Calculated properties

Compound	Space group	System	Functional	Remark	Formation energy [eV]
cubic intermetallic Mn₂FeGa	Fm3̄m	neutral Ga vacancy defect (Vac_Ga), 32-atom host supercell, chemical potentials taken from the elemental phases	optB86b-vdW	doubtful: it includes the strain energy of another functional's geometry	2.36
triclinic mercury zinc selenide (HgZn₅Se₆)	P1	neutral Zn vacancy defect (Vac_Zn) (site 1 of 5), 24-atom host supercell, chemical potentials taken from the elemental phases	hybrid DFT (HSE06)	doubtful: it includes the strain energy of another functional's geometry	4.23
hexagonal intermetallic La₇Ir₃	P6₃mc	neutral interstitial Ir (Irᵢ), 40-atom host supercell, Ir-rich regime	PET-OMAD-S (machine-learned potential)	-	-0.49
Ge2Si	P21	neutral Li interstitial, 24-atom cell, Si-rich	optB88-vdW	doubtful: it includes the strain energy of another functional's geometry	0.51